Formula, System, Functional, Remark, Thermochemical threshold Eth(0 K) [eV]
gas-phase dissociative ionization e⁻ + Ru(Me-amd)(CO)2 → Ru(CO)2⁺ + Me-amd + 2 e⁻, "Me-amd: N,N'-dimethylacetamidinato", ωB97M-V//ωB97X-D3(BJ), not checked against measurements, 11.22
the gas-phase dissociative electron attachment e⁻ + Ga(OMe) → Ga + OCH3⁻, -, PBE0-D3(BJ)//ωB97X-D3(BJ), not checked against measurements, 2.52
PH(NCO) + H⁻ channel of DEA to gaseous PH2(NCO), -, ωB97M-V//ωB97X-D3(BJ), not checked against measurements, 2.48
gas-phase dissociative ionization e⁻ + WO(OMe)2 → W(OMe)2 + O⁺ + 2 e⁻, -, PBE0-D3(BJ)//ωB97X-D3(BJ), not checked against measurements; a ground state's spin is unsure, 21.16
electron-impact fragmentation of GeBr3I gas into the cation GeBr2I⁺ and the atomic anion Br⁻, -, r²SCAN-D4//ωB97X-D3(BJ), not checked against measurements, 7.61
the gas-phase ion-pair formation e⁻ + IrCp(CO)(PF3) → IrCp(PF3)⁻ + CO⁺ + e⁻, -, ωB97M-V//ωB97X-D3(BJ), not checked against measurements, 15.37
gas-phase dissociative electron attachment e⁻ + FeCp(SiH3)(CO) → FeCp(CO)⁻ + SiH3, -, PBE0-D3(BJ)//ωB97X-D3(BJ), not checked against measurements, 1.33
gas-phase dissociative electron attachment e⁻ + Ge(SiMe3)Cl3 → Ge(SiMe3)Cl2⁻ + Cl, -, PBE0-D3(BJ)//ωB97X-D3(BJ), not checked against measurements, 1.36
electron-impact fragmentation of GeHF gas into the cation GeH⁺ and the atomic anion F⁻, -, ωB97M-V//ωB97X-D3(BJ), not checked against measurements, 9.62
gas-phase dissociative ionization e⁻ + HfCl4(OMe2) → HfCl4 + Me2O⁺ + 2 e⁻, -, PBE0-D3(BJ)//ωB97X-D3(BJ), not checked against measurements, 10.28
gas-phase dissociative electron attachment e⁻ + GeMe(NH2) → GeMe⁻ + NH2, -, r²SCAN-D4//ωB97X-D3(BJ), not checked against measurements, 2.69
the gas-phase dissociative electron attachment e⁻ + BCl2(NCO) → BCl(NCO)⁻ + Cl, -, PBE0-D3(BJ)//ωB97X-D3(BJ), not checked against measurements, 3.90
process BBr(g) + e⁻ → B⁺(g) + Br(g) + 2e⁻, -, ωB97M-V//ωB97X-D3(BJ), not checked against measurements, 12.62
the gas-phase dissociative electron attachment e⁻ + CrO2HEt → Cr(O)HEt + O⁻, -, B2GP-PLYP-D3(BJ)//ωB97X-D3(BJ), not checked against measurements; the double hybrid and the other functionals disagree; spin-contaminated, 5.37
gas-phase dissociative electron attachment e⁻ + MoCl(PMe3) → Mo(PMe3) + Cl⁻, -, B2GP-PLYP-D3(BJ)//ωB97X-D3(BJ), not checked against measurements; a ground state's spin is unsure, 1.58
gas-phase dissociative ionization e⁻ + GeH2(thf) → GeH2⁺ (as loosely held pieces) + THF + 2 e⁻, thf: tetrahydrofuran, ωB97M-V//ωB97X-D3(BJ), not checked against measurements, 9.49